| Crystal | Symmetry | Case | Theory | Remark | Result |
|---|---|---|---|---|---|
| pristine (010) facet of Pnma NiSi (smallest lattice constant b) | - | W atom (in F5W; bonded to 5 F, and to Si of the surface) of reacted WF6 (split into F5W (on Si) and F (on Si)), coverage 0.89 × 10¹⁴ cm⁻² | RPBE ΔSCF on r2SCAN+rVV10 geometries | not checked against measurements; the thin slab distorts; the surface is metastable, as it has a lower form; other products may be lower; less sure for a transition metal in a compound | core-level W 4f7/2 binding-energy shift (relative to W bonded to 6 F in gaseous WF6, after adding the adsorbate-free surface's work function) -6.97 eV |
| gaseous In(acnac)3 | - | acnac: 4-methylamino-3-penten-2-onato | PBE0-D3(BJ) | - | dipole moment 2.35 D; HOMO energy -5.65 eV; computed HOMO-LUMO gap 4.91 eV; zero-point energy 1208.4 kJ/mol; standard entropy at 298 K 800 J/(mol K); harmonic wavenumber of the strongest infrared band 1579 cm-1 |
| amorphous InGaZnO4 of low density (5.24 g/cm³) | - | O atom (bonded to 1 In and 2 Zn at 1.87 to 2.02 Å), defect-free, quenched sample 7 | HSE06 on r2SCAN geometries | such values missed their lab check; a learned potential made the glass | quadrupole coupling C_Q of ¹⁷O 4.83 MHz |
| B-Nb2O5 | C2/c | interstitial Ti | DD-RSH-CAM | a lower state may be missing; less sure for a partly filled d or f shell; this method missed its lab check | transition level above valence band (+4/+3) 3.79 eV; transition level below conduction band (+4/+3) 1.18 eV; transition level above valence band (+3/+2) 4.31 eV; transition level below conduction band (+3/+2) 0.66 eV |